| compound | symmetry | functional | result |
|---|---|---|---|
| Pt2SeS3 | C2/m | r²SCAN+rVV10 | Pt RMS displacement per axis at 0 K 0.028 Å; Se RMS displacement per axis at 0 K 0.038 Å; S RMS displacement per axis at 0 K 0.046 Å |
| Sr₂GdCu₂RuO₈ | No. 127 | DFT-r2SCAN | Sr RMS displacement per axis at 0 K 0.042 Å; Gd RMS displacement per axis at 0 K 0.031 Å; Cu RMS displacement per axis at 0 K 0.038 Å; Ru RMS displacement per axis at 0 K 0.030 Å; O RMS displacement per axis at 0 K 0.059 Å |
| α-BaZrF₆ | - | DFT-r2SCAN | Ba RMS displacement per axis at 0 K 0.041 Å; Zr RMS displacement per axis at 0 K 0.038 Å; F RMS displacement per axis at 0 K 0.065 Å |
| NiAs-type MnSe | - | DFT-r2SCAN | Mn RMS displacement per axis at 0 K 0.052 Å; Se RMS displacement per axis at 0 K 0.042 Å |
| LiMnPO₄ | No. 63 | r²SCAN+U | Li RMS displacement per axis at 0 K 0.089 Å; Mn RMS displacement per axis at 0 K 0.044 Å; P RMS displacement per axis at 0 K 0.040 Å; O RMS displacement per axis at 0 K 0.057 Å |
| CuAl₃As₂Se₂ | No. 115 | DFT-r2SCAN | Cu RMS displacement per axis at 0 K 0.054 Å; Al RMS displacement per axis at 0 K 0.052 Å; As RMS displacement per axis at 0 K 0.041 Å; Se RMS displacement per axis at 0 K 0.042 Å |
| YbCoGe₂ (ytterbium cobalt germanide) | No. 63 | DFT-r2SCAN | Yb RMS displacement per axis at 0 K 0.036 Å; Co RMS displacement per axis at 0 K 0.044 Å; Ge RMS displacement per axis at 0 K 0.043 Å |
| Y-Ag compound YAg₂ | No. 139 | DFT-r2SCAN | Y RMS displacement per axis at 0 K 0.040 Å; Ag RMS displacement per axis at 0 K 0.044 Å |
| FeGa₂S₄ (iron gallium sulfide) | No. 121 | DFT-r2SCAN | Fe RMS displacement per axis at 0 K 0.048 Å; Ga RMS displacement per axis at 0 K 0.043 Å; S RMS displacement per axis at 0 K 0.051 Å |
| omega-phase Zr | - | DFT-r2SCAN | Zr RMS displacement per axis at 0 K 0.039 Å |
| marcasite-type RuTe₂ | No. 58 | DFT-r2SCAN | Ru RMS displacement per axis at 0 K 0.031 Å; Te RMS displacement per axis at 0 K 0.031 Å |
| Sr-Au-Ga compound SrAu₂Ga₂ | No. 129 | DFT-r2SCAN | Sr RMS displacement per axis at 0 K 0.045 Å; Au RMS displacement per axis at 0 K 0.039 Å; Ga RMS displacement per axis at 0 K 0.047 Å |
| Te | No. 148 | r²SCAN+rVV10 | Te RMS displacement per axis at 0 K 0.044 Å |
| Cd2SnSiP4 | I-4 | DFT-r2SCAN | Cd RMS displacement per axis at 0 K 0.044 Å; Sn RMS displacement per axis at 0 K 0.038 Å; Si RMS displacement per axis at 0 K 0.049 Å; P RMS displacement per axis at 0 K 0.049 Å |
| wurtzite AlSb | P63mc | r²SCAN+rVV10 | Al RMS displacement per axis at 0 K 0.054 Å; Sb RMS displacement per axis at 0 K 0.039 Å |
| NaOH·H₂O | No. 61 | r²SCAN+rVV10 | Na RMS displacement per axis at 0 K 0.069 Å; O RMS displacement per axis at 0 K 0.075 Å; H RMS displacement per axis at 0 K 0.133 Å |